Computed values

The Si_Zr–Y_Zr center in monoclinic ZrO₂ [P2₁/c] (charge 0, spin 1/2, about C1 symmetry, nucleus: Si with 4 O at 1.63 to 1.69 Å, part of the defect, 3.23 Å from the atom with the most spin) was studied in PBEsol on HSE06 geometries (remark: a lower, rearranged state exists), where its net spin on the atom (in its Voronoi cell) equals 0.000 electrons.

Within HSE06 hybrid DFT, Au_Mg in B1 MgO (charge +2, spin 1/2, about D4h symmetry, nucleus: Mg with 6 O at 2.04 to 2.11 Å, 4.29 Å from the atom with the most spin, mean of 2 alike) (remark: the isotropic part lacks core polarization) is found to have an isotropic ²⁵Mg hyperfine coupling a of -2.67 MHz and an axial ²⁵Mg hyperfine coupling b (A∥ = a + 2b) of -0.68 MHz.

Within HSE06 ΔSCF on r2SCAN+rVV10 geometries, an N atom (in C2H6N; bonded to 2 C, and to 2 Ga of the surface) of the adsorbed product of the step Hf(NMe2)4 → Hf(NMe2)3* + NMe2* on clean β-Ga₂O₃(010) slab (coverage 0.73 per nm²) (remark: not checked against measurements; the surface is metastable, as it has a lower form; the product may have lower forms) is found to have a core-level N 1s binding-energy shift (relative to N bonded to 2 C and Hf in gaseous Hf(NMe2)4) of 1.92 eV.

Within HSE06 on r2SCAN geometries, an O atom (bonded to 1 In and 3 Zn; 2.73 Å from the defect) at an O vacancy (charge 0; the missing O was bonded to 1 In and 3 Zn; nearest metals Zn at 1.6 Å, In at 1.6 Å, Zn at 2.2 Å, Zn at 2.8 Å and In at 3.3 Å) in amorphous In-Zn oxide (In:Zn = 1:2) (remark: such values missed their lab check; a learned potential made the glass; it may ionize in a larger cell) is found to have a quadrupole coupling C_Q of ¹⁷O of -3.62 MHz.

Within PBEsol + Landauer transport, the fcc Rh Σ5(001) twist GB with N solute (interstitial, 1.38 solute atoms per nm²) (remark: the same calculation in r2SCAN missed its lab check on pure metals' clean boundaries; may not be converged) is found to have a specific resistance added to the clean boundary's of 0.004 fΩ m².

Within optB88-vdW on rev-vdW-DF2 geometries, an ordered monolayer of the silanetriol C12H28O3Si (O-H* + R-Si(OH)3 → O-Si(OH)2R* + H2O, R = dodecyl) on hydroxylated rutile SnO2(110), with 4.7 terminal OH and 4.7 bridging OH per nm² (remark: this kind of calculation missed its lab check; sensitive to the slab's thickness; the silanes aren't cross-linked; at one density or more, includes a rearrangement of the surface) is found to have a packing density with the lowest energy per molecule (out of 3.11 and 4.66) of 3.11 molecules/nm².

Within HSE06 hybrid DFT, a Si dangling bond (backed by two Si and one O) near the interface of Al2O3 on Si(001) (0.6 Å into the Si from interface 1, the upper (001) face of Si against Al2O3, total charge 0, reaction: Si• + HF → Si-F + H) (remark: one path at one site in one model; not checked against measurements) is found to have a reaction energy from separated reactants to separated products of 0.18 eV.

the reaction Si2Cl6* → 2 SiCl3* on Ni-terminated δ-Ni2Si(100) (axes b < a < c) precovered with 3.8 CO per nm² (1.05 nm² cell) was studied in optB88-vdW//rev-vdW-DF2 (remark: the same calculation in rev-vdW-DF2 missed its lab check on clean surfaces' barriers; the layer rearranges into a higher form than its reference, and a lower one may exist; DFT didn't follow the whole path), where its activation barrier from the adsorbed reactant equals 1.25 eV and its energy of the transition state relative to the gas-phase reactant equals 0.35 eV.

rutile TiO2 with 1 Nd for Ti and 1 Ta for Ti in 16 formula units (lowest arrangement found, stress-free, space group Cm, the ideal rutile cell's axes a ≤ b, single domain at 0 K and fixed strain) was studied in r2SCAN+rVV10 with PBEsol's Born charges and ε∞ (remark: this method missed its lab check; the rutile cell is partly reconstructed; the rutile cell can't hold a distortion that may lower it; the cell is polar, so this may be a frozen ferroelectric's response; undoped rutile TiO2 comes out much too soft), where its permittivity between fields of ±1 MV/cm (along b) equals 225, its polarization induced by 1 MV/cm (along b, in the stiffer sense) equals 18.22 μC/cm², its energy density stored at 1 MV/cm (along b, in the stiffer sense) equals 9.11 J/cm³, its polarization induced by 1 MV/cm (along b, in the softer sense) equals 21.46 μC/cm² and its energy density stored at 1 MV/cm (along b, in the softer sense) equals 10.17 J/cm³.

Si-site Be impurity at the 90-degree Shockley partial dislocation in Si [Fd3̄m] (Burgers vector 1/6⟨112⟩, line along ⟨110⟩, glide plane (111), core structure: glide set, with the double-period reconstruction, one defect per 15.4 Å of line) was studied in r2SCAN meta-GGA (remark: this method missed its lab check), where its binding energy to the dislocation (positive if they attract, Fermi level 0.07 eV above the valence band) equals 0.72 eV and its binding energy to the dislocation (positive if they attract, Fermi level 0.59 eV above the valence band) equals 0.29 eV.

a free-standing (101) film of 6 cation layers cut from anatase (I41/amd) TiO2 (2×1 cell, bare, doped with 1 Hf for Ti per 39 Å² cell, dopants in the second cation layer) was studied in r2SCAN+rVV10 (remark: not checked against measurements), where its mean change on doping in the bond vectors of cation layer 1 (counted from the face near the dopants) equals 0.02 Å, its mean change on doping in the bond vectors of cation layer 2 (counted from the face near the dopants) equals 0.08 Å, its mean change on doping in the bond vectors of cation layer 3 (counted from the face near the dopants) equals 0.04 Å, its mean change on doping in the bond vectors of cation layer 4 (counted from the face near the dopants) equals 0.02 Å, its mean change on doping in the bond vectors of cation layer 5 (counted from the face near the dopants) equals 0.01 Å and its mean change on doping in the bond vectors of cation layer 6 (counted from the face near the dopants) equals 0.00 Å.

A Ga atom (bonded to 5 O at 1.88 to 2.08 Å) in indium gallium oxide (amorphous, 1 In per 5 Ga) (defect-free, quenched sample 7) was studied in r2SCAN with semicore states (remark: such values missed their lab check; a learned potential made the glass), where its quadrupole coupling C_Q of ⁷¹Ga equals -9.8 MHz.

The reaction B-O-H* + ZrCl4 → B-O-ZrCl3* + HCl (next cycle's ligand exchange; following O-H* + BCl3 → O-BCl2* + HCl and then O-BCl2* + H2O → O-BCl(OH)* + HCl and then O-BCl(OH)* + H2O → O-B(OH)2* + HCl; the grafted B is bonded to one O of the surface) on (101) surface of α-cristobalite SiO₂ with 4.9 Q³ silanols per nm² (1.63 nm² cell) was studied in r2SCAN+rVV10 (remark: charges from the smooth valence density), where its Bader charge of the reacting O atom at the transition state equals -1.46 e, its Bader charge of the reacting H atom at the transition state equals 0.49 e, its Bader charge of the reacting Zr atom at the transition state equals 2.50 e and its Bader charge of the reacting Cl atom at the transition state equals -0.51 e.

Within r2SCAN molecular dynamics, one impact of a neutral 25 eV Ar atom on (1̄11)-oriented hydroxylated monoclinic HfO₂ with 2.3 terminal OH per nm² and 2.3 bridging OH per nm² (incident along the normal, on a line that passes 0.89 Å from O 1.8 Å below the top and 1.97 Å from O 1.3 Å below the top, slab at 0 K, depths below the host's highest atom, negative above it) (remark: the total energy wasn't well conserved; one trajectory, not a mean) is found to have a gain in potential energy (at 201 fs) of 10.14 eV and a gain in potential energy (at 527.6 fs) of 6.47 eV.

an O vacancy near the interface of SiO₂-on-Si(001) (structure model 2) (1.4 Å into the amorphous SiO2 from interface 1) was studied in TASK (remark: one site in one model; shallow levels aren't counted), where its stable charge across the gap of Si equals 0.00 e.

Within rev-vdW-DF2, CHOH on Ru(0001) with 1.9 preadsorbed MeCp ligands per nm² (1.59 nm² cell) (remark: this method missed its lab check on clean surfaces; an adsorbed state may be short-lived; the clean surface's cell may differ in width) is found to have a change in adsorption energy from the clean surface (positive if weaker) of 0.07 eV.

the V_O+H complex in a-InYO with In:Y = 5:1 (mean over sites) was studied in HISS (remark: a learned potential made the glass; not checked against measurements; in r2SCAN it would probably ionise first at some sites), where its lowest single-hop barrier (charge +1, from H on metal to a hydroxyl) equals 1.33 eV and its lowest single-hop barrier (charge +1, H moves among the metals) equals 1.39 eV.

Within r2SCAN meta-GGA, a Zn atom (bonded to 4 O; 3.85 Å from the defect) at interstitial H (charge -1; as a hydroxyl; nearest metals Zn at 2.5 Å, In at 2.5 Å, Zn at 2.5 Å, In at 2.9 Å and Zn at 3.1 Å) in amorphous In-Zn oxide (In:Zn = 2:1) (remark: such values missed their lab check; a learned potential made the glass; it may ionize in a larger cell; metals trap two of the electrons, and in HSE06 such forms are almost never as stable as charge +1) is found to have a quadrupole coupling C_Q of ⁶⁷Zn of 34.9 MHz and a field-gradient asymmetry η of 0.34.

monolayer SnSiSeTe in the SnS structure (Si, Se above, Sn, Te below) (in a form that is relaxed from a start with the two planes slid opposite ways, and the metals close together between the chalcogens, on the polar form's lattice) was studied in DFT-LDA (remark: not checked against measurements; the gap closes away from the polar form, so it's sensitive to the k-mesh), where its energy relative to the polar form equals -413.78 meV per 4-atom cell.

Ta_Si in 4H-SiC (4H polytype, charge -1, spin 1, on the quasi-cubic site of Si, about C3v symmetry, nucleus: C with 4 Si at 1.88 Å, 4.22 Å from the atom with the most spin, mean of 6 alike) was studied in HSE06 hybrid DFT, where its isotropic ¹³C hyperfine coupling a equals 7.36 MHz, its axial ¹³C hyperfine coupling b (A∥ = a + 2b) equals 0.47 MHz, its net spin on the atom (in its Voronoi cell) equals 0.011 electrons, its net s spin on the atom (in its PAW sphere) equals 0.002 electrons and its net p spin on the atom (in its PAW sphere) equals 0.004 electrons.

The band of the umbrella of CH3 bonded to N (mixed with the antisymmetric deformation of CH3 bonded to N; 9 modes per cell) at the reacting site after the step Hf(NMe2)4 → Hf(NMe2)3* + NMe2* on bare aluminum (111) substrate (1.1 nm² cell) was studied in r2SCAN+rVV10 (remark: such values missed their lab check in r2SCAN+rVV10; the product may have lower forms), where its harmonic wavenumber of the band's lowest mode equals 1410 cm-1 and its harmonic wavenumber of the band's highest mode equals 1445 cm-1.

Within r2SCAN meta-GGA, an O atom (bonded to 1 In and 2 Ga; 2.76 Å from the defect) at an O vacancy holding one H (charge +1; as H on metal; the missing O was bonded to 2 In and 1 Ga; nearest metals Ga at 1.7 Å, In at 2.4 Å, In at 2.6 Å, In at 3.3 Å and In at 3.6 Å) in amorphous phase of In-Ga-Zn-O with 4:1:1 cation stoichiometry (remark: not checked against measurements; a learned potential made the glass; without the cell's charged background, about 0.2 eV higher per unit of positive charge; with the core hole its sign may differ) is found to have an initial-state O 1s binding-energy shift (relative to its element's mean in the defect-free film) of 0.20 eV and an initial-state O 1s binding-energy shift (relative to the same atom without the defect) of 0.13 eV.

Within PBEsol ΔSCF on r2SCAN+rVV10 geometries, a C atom (in a molecule with no bond to the surface; bonded to 3 H and C; one of 6 alike) of intact adsorbed Mo(NtBu)2(NMe2)2 on hydroxylated α-Al₂O₃(0001) termination with 15.3 μ-OH/nm² (coverage 0.73 per nm²) (remark: not checked against measurements) is found to have a core-level C 1s binding-energy shift (relative to C bonded to 3 H and C in gaseous Mo(NtBu)2(NMe2)2) of -0.78 eV.

The reaction Y-O + NH3 → Y-NH2 + H-O of one molecule with one Y-O bond in Y₂O₃ in non-crystalline form (at one 2.19 Å bond picked for a low transition state, with the attacked Y bonded to 6 O, and the leaving O to 3 Y at angles of 113° and 124° to the bond) was studied in r2SCAN+rVV10 (remark: a learned potential made the glass; other bonds change too; includes a lasting rearrangement of the glass), where its zero-point correction to the energy of the molecule beside the bond before it reacts (relative to the free gas and the empty glass) equals 0.12 eV.